Formula, Case, Theory, Remark, Result
"hydroxylated wurtzite ZnO(0001), with 5.6 bridging OH per nm²", "C atom (in C9H17N2Zr; bonded to 3 H and N; one of 4 alike) of the adsorbed product of the step O-H* + ZrCp(NMe2)3 → O-Zr(C5H5)(NMe2)2* + HNMe2, coverage 0.92 per nm²", r²SCAN+rVV10, the slab has an unscreened polarization field; the product may have lower forms, shortest bond length C-H 1.09 Å; longest bond length C-H 1.11 Å; bond length C-N 1.47 Å; height above the adsorbate-free surface's top heavy atom 1.4 Å
"(NH2 + H)/AlN(10-10) (one Al-NH2 bond per top Al, one N-H bond per top N)", "C atom (bonded to 3 H and Al; C-Al 1.97 Å) of intact adsorbed AlMe2Cl, at a coverage of 1.08/nm²", r²SCAN+rVV10, -, shortest bond length C-H 1.09 Å; longest bond length C-H 1.10 Å; height above the adsorbate-free surface's top heavy atom 1.7 Å
fluorinated (-111) facet of m-HfO2 (θ_F = 18.3 nm⁻²), "C atom (bonded to 3 H and N; one of 8 alike) of intact adsorbed Sn(NMe2)4, at a coverage of 0.76/nm²", r²SCAN+rVV10, "the surface is metastable, as it has a lower form; a bond of the surface opens", shortest bond length C-H 1.09 Å; longest bond length C-H 1.10 Å; bond length C-N 1.49 Å; height above the adsorbate-free surface's top heavy atom 1.9 Å
"bare, unpassivated (100) MgO", "C atom (bonded to 2 H, N and C; one of 4 alike) of intact adsorbed SiH2(NEt2)2, at a coverage of 0.57/nm²", r²SCAN+rVV10, -, shortest bond length C-H 1.09 Å; longest bond length C-H 1.10 Å; bond length C-N 1.47 Å; bond length C-C 1.52 Å; height above the adsorbate-free surface's top heavy atom 3.0 Å
bare (0001)-oriented β-Si3N4 surface, "C atom (in CH3; bonded to 3 H, and to Si of the surface) of reacted SiMe3(NHSiMe3) (split into C5H16NSi2 (on N and Si) and CH3 (on Si)), at a coverage of 0.67/nm²", r²SCAN+rVV10, "the surface is metastable, as it has a lower form; other products may be lower", shortest bond length C-H 1.08 Å; longest bond length C-H 1.09 Å; bond length C-Si (to the surface) 1.85 Å; height above the adsorbate-free surface's top heavy atom 1.4 Å
symmetrically dimerized bare diamond(100)(2×1) surface, "C atom (in C4H12NSi; bonded to 3 H and N; one of 2 alike) of reacted SiMe3(NMe2) (split into C4H12NSi (on C) and CH3 (on C)), at a coverage of 0.99/nm²", r²SCAN+rVV10, other products may be lower, shortest bond length C-H 1.09 Å; longest bond length C-H 1.10 Å; bond length C-N 1.46 Å; height above the adsorbate-free surface's top heavy atom 2.8 Å
"F/Si(100)-(2×1) (1 ML, one F per dimer atom)", "C atom (in C2H6N; bonded to 3 H and N; one of 2 alike) of reacted Sn(NMe2)4 (split into C6H18FN3Sn (with F from the slab, with no bond to the surface) and C2H6N (on Si)), at a coverage of 0.85/nm²", r²SCAN+rVV10, other products may be lower, shortest bond length C-H 1.09 Å; longest bond length C-H 1.10 Å; bond length C-N 1.46 Å; height above the adsorbate-free surface's top heavy atom 1.2 Å
clean C54-TiSi2(001), "C atom (in C3H8N; bonded to 2 H, N and C) of reacted Ti(NEtMe)4 (split into C9H24N3Ti (on Si and Ti) and C3H8N (on Ti)), at a coverage of 0.64/nm²", r²SCAN+rVV10, "the thin slab distorts; the surface is metastable, as it has a lower form; other products may be lower", shortest bond length C-H 1.09 Å; longest bond length C-H 1.10 Å; bond length C-N 1.46 Å; bond length C-C 1.53 Å; height above the adsorbate-free surface's top heavy atom 3.0 Å
α-cristobalite SiO2(101) with 4.9 single silanols per nm², "C atom (in CH2In; bonded to 2 H and In) of the adsorbed product of the step O-InMe2* → O-In(CH2)* + CH4 (earlier: InMe3 binds at O-H and loses Me as CH4), coverage 0.61 per nm²", r²SCAN+rVV10, the product may have lower forms, shortest bond length C-H 1.09 Å; longest bond length C-H 1.10 Å; bond length C-In 2.03 Å; height above the adsorbate-free surface's top heavy atom 2.6 Å
OH-terminated amorphous Al2O3 (7.2 OH nm⁻²), "C atom (in C2H5Zn; bonded to 2 H, C and Zn) of the adsorbed product of the step O-H* + ZnEt2 → O-ZnEt* + C2H6, at a coverage of 0.90/nm²", r²SCAN+rVV10, "one small patch, and a learned potential made the glass; the surface is metastable, as it has a lower form; the product may have lower forms", shortest bond length C-H 1.09 Å; longest bond length C-H 1.10 Å; bond length C-C 1.53 Å; bond length C-Zn 1.93 Å; height above the adsorbate-free surface's top heavy atom 1.0 Å
"bare, unpassivated (111) Cu2O", "C atom (bonded to 2 H and 2 C; one of 2 alike) of intact adsorbed Ru(EtCp)2, at a coverage of 0.81/nm²", r²SCAN+rVV10, "another termination may be more stable; the surface is metastable, as it has a lower form", shortest bond length C-H 1.09 Å; longest bond length C-H 1.10 Å; shortest bond length C-C 1.50 Å; longest bond length C-C 1.52 Å; height above the adsorbate-free surface's top heavy atom 2.4 Å
adsorbate-free Ir(111), "C atom (in C6H18N3Ti; bonded to 3 H and N; one of 6 alike) of the adsorbed product of the step Ti(NMe2)4 → Ti(NMe2)3* + NMe2*, at a coverage of 0.98/nm²", r²SCAN+rVV10, the product may have lower forms, shortest bond length C-H 1.09 Å; longest bond length C-H 1.10 Å; bond length C-N 1.46 Å; height above the adsorbate-free surface's top heavy atom 2.9 Å